ErCoGe (space group #189) by r²SCAN (remark: 4f moments left out; the magnetic order is undecided) => magnetic moment per atom 0.00 μB/atom
NaLaFe2O6 (space group R32) by r²SCAN => formation energy -2.15 eV/atom
Sc3O5 (space group P1) by r²SCAN => formation energy -3.51 eV/atom
Cu2MgSiS4 (space group Pmn21) by derived from DFT (r²SCAN) => r²SCAN bandgap before the G₀W₀ correction 2.22 eV